Computed values

compound & space group & theory & result \\
\hline
CrTe$_2$Tl & P$\bar{3}$m1 & r2SCAN+rVV10 & N(E$_F$) with SOC 0.18 per eV per atom \\
Hf$_6$N$_8$Sc & Fm$\bar{3}$m & r2SCAN & N(E$_F$) with SOC 0.12 per eV per atom; atomization energy per atom with SOC 7.15 eV/atom \\
BiGe$_4$Te$_5$ & Immm & r2SCAN+rVV10 & N(E$_F$) with SOC 0.21 per eV per atom \\
Ta2PtSe2S4 & C2/m & r2SCAN+rVV10 & N(E$_F$) with SOC 0.14 per eV per atom \\